RPBE//rev-vdW-DF2 run on Al(dmap)Cl2 adsorbed on Al-terminated Ni2Al3(10-11), dmap: 1-dimethylamino-2-propoxide (remark: the same calculation in rev-vdW-DF2 missed its lab check on binding energies) finished: ΔG of adsorption at 200 °C and a pressure of 10 Pa, harmonic adsorbate model = 0.69 eV, ΔG of adsorption at 300 °C and a pressure of 10 Pa, harmonic adsorbate model = 0.98 eV, ΔG of adsorption at 400 °C and a pressure of 10 Pa, harmonic adsorbate model = 1.26 eV